Task: estimate the ωB97M-V//ωB97X-D3(BJ) result for the dissociation of W(CO)2(NO)⁺ into W(CO)2 and NO⁺ in the gas phase (remark: not checked against measurements).
Answer: reaction energy for dissociation at 0 K 5.52 eV

Task: estimate the r2SCAN-D4//ωB97X-D3(BJ) result for the gas-phase dissociative electron attachment e⁻ + P(OH)3 → P(OH)2⁻ (as loosely held pieces) + OH (remark: not checked against measurements; a ground state's spin is unsure).
Answer: thermodynamic energy threshold E_thr at 0 K 3.61 eV

Q: What does r2SCAN-D4//ωB97X-D3(BJ) give for the gas-phase dissociative electron attachment e⁻ + RuClBr2 → RuClBr⁻ + Br (remark: not checked against measurements)?
A: The thermodynamic energy threshold E_thr at 0 K is -0.16 eV.

Task: estimate the r2SCAN+rVV10 on rev-vdW-DF2 geometries result for an ordered monolayer of the amine C4H11N (R-NH2 → RNH2*, R = butyl) on bare monoclinic HfO2(-111) (2.29 molecules per nm², 1 per cell) (remark: this kind of calculation missed its lab check; such changes were mostly too negative).
Answer: WF shift vs. uncoated substrate (flat-band vacuum-level step) -1.44 eV

Q: What does DFT (r2SCAN) give for an O atom (bonded to 1 In, 1 Ga and 1 Zn; 3.09 Å from the defect) at interstitial H (charge +1; as a hydroxyl; nearest metals Zn at 2.3 Å, In at 2.5 Å, In at 2.6 Å, Ga at 2.8 Å and Zn at 3.0 Å) in amorphous InGaZnO4 (remark: such values missed their lab check; a learned potential made the glass)?
A: The ¹⁷O quadrupolar coupling constant C_Q is 5.30 MHz and the quadrupole asymmetry parameter η is 0.81.

Q: What does hybrid DFT (HSE06) give for intermetallic Li3Au (space group Fm-3m, No. 225) (r2SCAN structure) (remark: the lattice has imaginary phonons at 295 K in one or more functionals)?
A: The ρ₀λ figure of merit in the constant-mean-free-path approximation is 12.0 ×10⁻¹⁶ Ω m².

Task: estimate the hybrid DFT (HSE06) result for an O vacancy near the interface of orthorhombic Hf0.5Zr0.5O2(100) on amorphous SiO2 (0.6 Å into the amorphous SiO2 from interface 1, at a site bonded to 1 Hf + 1 Si) (remark: one site in one model; this method missed its lab check).
Answer: a_iso (29Si, atom with the most spin, q = +1) -1069.1 MHz

Task: estimate the rev-vdW-DF2 result for the CH2C(O)CHC(CH)O/Mo(111) adsorption system.
Answer: adsorbate net charge from Bader charge analysis -2.10 e, Δφ on adsorption at 1.2 nm² per adsorbate 0.11 eV and highest adsorbate normal-mode frequency (harmonic approximation) 2990 cm⁻¹

Task: estimate the PBEsol on r2SCAN+rVV10 geometries result for Ruddlesden-Popper Sr2TiO4 with Ti-site Sn substitution (x = 2/4 per formula unit) (lowest arrangement found, stress-free, space group Cmmm, the ideal Ruddlesden-Popper cell's axes a ≤ b) (remark: this method missed its lab check; its symmetry isn't settled).
Answer: clamped-ion permittivity ε_∞,a 4.38, high-frequency relative permittivity ε_∞ in the b direction 4.38 and ε_∞ along c 4.42

Q: What does CCSD(T)//ωB97X-D3(BJ) give for the gas-phase DEA reaction WH2F2 + e⁻ → WH2F + F⁻ (remark: not checked against measurements; a ground state's spin is unsure)?
A: The thermodynamic energy threshold E_thr at 0 K is 2.43 eV.

Task: estimate the RPBE//rev-vdW-DF2 result for the decomposition of adsorbed Al(CH3CH(CH2)CH3)Br2 to adsorbed AlBr2 and CH3CH(CH2)CH3 on aluminum-terminated Al3Ti(110).
Answer: energy barrier for the surface reaction from the adsorbed initial state 0.48 eV and E_TS relative to the gas-phase reactant -0.32 eV

Task: estimate the LAK on r2SCAN geometries result for an O atom (bonded to 1 In and 3 Zn; 3.72 Å from the defect) at interstitial H (charge +1; as a hydroxyl; nearest metals Zn at 2.4 Å, Zn at 2.4 Å, Zn at 2.4 Å, In at 2.5 Å and In at 2.7 Å) in non-crystalline In-Zn oxide of metal composition In:Zn = 1:3 (remark: such values missed their lab check; a learned potential made the glass).
Answer: ¹⁷O quadrupolar coupling constant C_Q 1.89 MHz

Task: estimate the PBEsol (partly with r2SCAN force constants) + T-matrix and Boltzmann transport result for F replacing As (F_As) in zinc blende aluminum arsenide (space group F-43m, No. 216) (charge +2, F relaxed off the site, no free-carrier scattering, 1e20 defects/cm³) (remark: the same calculation in r2SCAN missed its lab check on dopants that give free carriers; the defect's scattering is probably a little low).
Answer: 200 K lattice thermal conductivity 28.3 W m-1 K-1, 400 K lattice thermal conductivity 17.7 W m-1 K-1 and 600 K lattice thermal conductivity 13.3 W m-1 K-1

Task: estimate the r2SCAN+rVV10 result for the reaction PH3(g) → PH2* + H* (dissociative adsorption; PH2 goes to the Ga atom and H to the As atom) at two bonded surface atoms (bare Ga and bare As) on GaAs(110) surface without adsorbates (1.35 nm² cell).
Answer: Bader net atomic charge on the reacting As atom, transition state -0.61 e, Bader net atomic charge on the reacting Ga atom, transition state 0.75 e, Bader net atomic charge on the reacting P atom, transition state 0.81 e and Bader net atomic charge on the reacting H atom, transition state 0.02 e

Task: estimate the CCSD(T)//ωB97X-D3(BJ) result for the gas-phase dissociative ionization e⁻ + GaH2Me → GaHMe + H⁺ + 2 e⁻ (remark: not checked against measurements).
Answer: thermodynamic energy threshold E_thr at 0 K 17.05 eV

Task: estimate the ωB97M-V//PBE0-D3(BJ) result for the gas-phase reaction La(allyl)3 → La(allyl)2 + allyl (remark: not checked against measurements).
Answer: bond dissociation enthalpy (BDE) at 298 K 302.3 kJ/mol, Gibbs free energy change of the reaction at 298 K and 1 bar 248 kJ/mol, Gibbs free energy change of the reaction at 500 K and 1 bar 209 kJ/mol and Gibbs free energy change of the reaction at 700 K and 1 bar 170 kJ/mol

Q: What does HSE06 on r2SCAN geometries give for Nb-doped ZnO (P63mc, 2.78% of Zn sites substituted, 1.2×10²¹ cm⁻³) (periodic array of neutral dopants, at the undoped r2SCAN lattice, site symmetry m, no spin-orbit coupling) (remark: this method missed its lab check; another form is close in energy, and other methods may prefer it)?
A: The calculated shift in band-gap energy when the undoped host is given as many electrons, balanced by a uniform positive background charge is -0.136 eV, the optical gap widening in a charged cell of the undoped host with as many extra electrons and a uniform positive background is 1.223 eV, the conductivity effective mass of the undoped host with an equal electron concentration in jellium is 0.437 mₑ and the Drude plasma frequency of the pristine host with the same electron concentration and a uniform compensating background is 1.93 eV.

Task: estimate the hybrid DFT (HSE06) result for Ru replacing Ti (Ru_Ti) in tetragonal perovskite lead titanium oxide (remark: less sure for a partly filled d or f shell; the host's gap is unsure).
Answer: (0/+) thermodynamic transition level above the valence band edge 1.11 eV, (0/+) thermodynamic transition level below the conduction band edge 2.04 eV, (−/0) thermodynamic transition level above the valence band edge 1.96 eV, (−/0) thermodynamic transition level below the conduction band edge 1.18 eV, (2−/−) thermodynamic transition level above the valence band edge 2.30 eV and (2−/−) thermodynamic transition level below the conduction band edge 0.84 eV

Q: What does B2GP-PLYP-D3(BJ)//ωB97X-D3(BJ) give for gaseous PbOCl (name: chlorooxolead) (remark: not checked against measurements)?
A: The vertical IP is 10.36 eV, the adiabatic IP (cation undergoes rearrangement) is 8.34 eV, the EA (vertical) is 2.89 eV, the adiabatic electron affinity (AEA) is 3.28 eV and the anion vertical detachment energy is 3.75 eV.

Task: estimate the CCSD(T)//PBE0-D3(BJ) result for the gas-phase reaction BH2(NEt2) → BH3 + EtN=CHMe (remark: not checked against measurements; the saddle lies below the separated products).
Answer: one-step activation enthalpy at 298 K 212.7 kJ/mol

Task: estimate the r2SCAN+rVV10 result for the reaction Si-C + HF → Si-F + H-C of one molecule with one Si-C bond in hydrogenated amorphous silicon carbonitride (a-SiCN:H, 39 at.% H, Si36N22C28H54 cell) (at one 1.89 Å bond picked as typical, with the attacked Si bonded to 3 N and 1 C, and the leaving C to 2 H and 2 Si at angles of 107°, 110° and 115° to the bond, in the product) (remark: the glass is a bond-switching model).
Answer: separation between the Si under attack and the departing C 3.46 angstrom, distance between the attacked Si and the F of the molecule 1.61 angstrom, separation between the incoming molecule's F and the transferred H 2.11 angstrom and separation between the departing carbon and the hydrogen being transferred 1.09 angstrom

Task: estimate the CCSD(T)//ωB97X-D3(BJ) result for the MoBr4 + Br⁺ + 2e⁻ channel in the electron ionization of gas-phase MoBr5 (remark: not checked against measurements; some of this molecule's thresholds have a large triples correction).
Answer: thermodynamic energy threshold E_thr at 0 K 12.93 eV

Q: What does r2SCAN+rVV10//rev-vdW-DF2 give for the reaction SiClN(CH3)2* → SiN(CH3)2* + Cl* on Si-terminated Mo5Si3(110) (remark: not checked against measurements)?
A: The reaction energy relative to isolated adsorbed species, without coadsorbate interactions is -0.58 eV.

Q: What does DFT (r2SCAN) give for molybdenum monocarbide (space group P-6m2, No. 187)?
A: The mean net atomic charge of Mo from Bader (QTAIM) analysis is 1.34 e and the mean net atomic charge of C from Bader (QTAIM) analysis is -1.34 e.